Calculated properties

PBEsol predicts that rhombohedral ordered CdS0.25Se0.5Te0.25 (R3m) has a formation energy from the elements of -0.43 eV/atom.
r2SCAN predicts that cubic Cl6Cs2GaTl (Fm-3m) has a formation energy from the elements of -1.71 eV/atom.